First-principles data

With r2SCAN+rVV10, we obtain for Ti<sub>3</sub>NbS<sub>8</sub> in P-3m1, trigonal a density of states within about 0.4 eV of the Fermi energy of 0.368 states/eV per atom. With r2SCAN+rVV10, we obtain for cobalt substituting for tantalum (site 2 of 2) in 6R-TaSe<sub>2</sub> (1 in every 8 substituted) a density of states within about 0.4 eV of the Fermi energy of 0.359 states/eV per atom. Calculations on La<sub>3</sub>YBiSb<sub>3</sub> in Amm2, orthorhombic with HSE06 hybrid DFT yield a density of states within about 0.4 eV of the Fermi energy of 0.093 states/eV per atom. Calculations on SrNiAl<sub>2</sub> in Cmcm, orthorhombic with rev-vdW-DF2 yield a density of states within about 0.4 eV of the Fermi energy of 0.507 states/eV per atom. With r2SCAN meta-GGA, we obtain for LaAuAgGe<sub>2</sub> in I-4m2, tetragonal a density of states within about 0.4 eV of the Fermi energy of 0.259 states/eV per atom. Calculations on Ba<sub>2</sub>RhCu<sub>2</sub> in R-3m, rhombohedral with DFT (PBEsol) yield a density of states within about 0.4 eV of the Fermi energy of 0.823 states/eV per atom. With DFT (PBEsol), we obtain for GdMnSi in P4/nmm, tetragonal a density of states within about 0.4 eV of the Fermi energy of 0.842 states/eV per atom, a spin polarization near the Fermi level of -19.91 % and a maximum local spin moment of 6.906 μ_B. Calculations on NbVMo2 in Fm-3m with HSE06 hybrid DFT yield a density of states within about 0.4 eV of the Fermi energy of 0.605 states/eV per atom. Calculations on NbW<sub>3</sub>Se<sub>7</sub>Te in P3m1, trigonal with rVV10 yield a density of states within about 0.4 eV of the Fermi energy of 0.305 states/eV per atom. Calculations on GaSn<sub>15</sub>Si<sub>12</sub>Ge<sub>20</sub> in P1, triclinic with DFT (PBEsol) yield a density of states within about 0.4 eV of the Fermi energy of 0.117 states/eV per atom. Calculations on Zr<sub>4</sub>RhGa in I422, tetragonal with TM yield a density of states within about 0.4 eV of the Fermi energy of 1.052 states/eV per atom. With WC, we obtain for iron substituting for cobalt in SrCo<sub>2</sub>Al<sub>9</sub> in P6/mmm, hexagonal (1 in every 4 substituted) a density of states within about 0.4 eV of the Fermi energy of 0.286 states/eV per atom. Calculations on Cu<sub>2</sub>Si in P4/nmm, tetragonal with SCAN+rVV10 yield a density of states within about 0.4 eV of the Fermi energy of 0.306 states/eV per atom. Calculations on Sb substituting for Mg in MgCu2O3 in Pmmn (1 in 8) with optPBE-vdW yield a density of states within about 0.4 eV of the Fermi energy of 0.428 states/eV per atom. With MS-B86bl, we obtain for Ti<sub>2</sub>InN in P6<sub>3</sub>/mmc, hexagonal a density of states within about 0.4 eV of the Fermi energy of 0.504 states/eV per atom. With r2SCAN meta-GGA, we obtain for a neutral fluorine-site vacancy in PtAgF<sub>6</sub> in R-3, rhombohedral (32 atoms/cell) a density of states within about 0.4 eV of the Fermi energy of 0.634 states/eV per atom.